Crystal  Space group  Case  Theory  Remark  Energy of solution ΔE_sol (ZPE not included) [eV]  E_sol incl. r2SCAN ZPE [eV]
WSi2  No. 139  point defect F_i, most stable site, F taken from F2 gas  PBEsol on rescaled r²SCAN geometries  not checked against measurements  2.92  2.97